Computed values

Within HSE06 hybrid DFT, Os₄Pd₅ (space group I4/mmm, #139) is found to have a volume of 14.4 Å³ per atom.

Y₂Co₆Al₃B (space group P-6m2, #187) was studied in r2SCAN meta-GGA (remark: doubtful), where its spin polarisation near the Fermi level equals -40.15 % and its largest spin moment on one atom equals 0.855 μB.

NbRu₂Ni (space group P4/mmm, #123) was studied in GGA-PBEsol, where its density of states within about 0.2 eV of the Fermi level equals 0.824 states/eV per atom and its mean Fermi velocity equals 4.306 10⁵ m/s.

Within rVV10, TaMnPd₆ (space group P4/mmm, #123) is found to have a density of states within about 0.2 eV of the Fermi level of 0.328 states/eV per atom, a spin polarisation near the Fermi level of 32.33 %, a shear modulus (Hill average) of 79.79 GPa, a Young's modulus (Hill average) of 207.6 GPa, an elastic constant C11 of 289.4 GPa and an elastic constant C12 of 86.83 GPa.